Calculated properties

Compound  Symmetry  System  Method  Theoretical direct band gap [eV]
WCrO6  -  sheet  DFT (PBEsol)  1.262
SnGeSi₂O₈  P1, #1  -  HSE06@PBE  4.817
Cs₂In₂Br₃Cl₃  Fmm2, #42  -  HSE06@PBE  2.151
Ga₃AlP₂As₂  Amm2, #38  -  LAK  1.931